At the HSE06 on r2SCAN geometries level, an H atom (neighbours Ga at 1.65 Å (which has 3 O), Zn at 1.76 Å (3 O); nearest O at 2.56 and 2.62 Å) at an O vacancy holding one H (charge -1; as H on metal; the missing O was bonded to 1 In, 1 Ga and 1 Zn; nearest metals Ga at 1.8 Å, Zn at 2.1 Å, In at 2.3 Å, Zn at 2.9 Å and Zn at 3.2 Å) in low-density amorphous InGaZnO₄ (5.24 g/cm³) (remark: such values missed their lab check, which had only other elements; a learned potential made the glass; it may ionize in a larger cell; metals trap two of the electrons, and in HSE06 such forms are almost never as stable as charge +1) shows a quadrupole coupling C_Q of ²H of 0.083 MHz and a field-gradient asymmetry η of 0.18.